Formula & Space group & experimental value & Method & Computed smallest direct gap [eV] \\
\hline
IrMg₂H₇ & Fm3̄m & - & HSE & 3.12 \\
As₄Se₆ & Fd3̄m & As4Se6 (phase not stated): smallest direct gap = 2.2 eV (single crystal, optical absorption and photoconduction) & HSE & 2.10 \\
antifluorite Li₂Po & - & - & HSE & 2.65 \\
Sr3O(CO4) & Pnma & - & HSE & 5.95 \\